Within r²SCAN, interstitial He in Mg5NbRh6 [Cmmm] (remark: in a cell of 24 atoms) is found to have a binding energy (BE) of one additional He atom of -3.38 eV and a lattice volume expansion due to a single helium interstitial of 9.6 Å^3.
Within r²SCAN, the (11-20) ZrZn3 surface [#194] is found to have an E_vac − EF of 4.36 eV.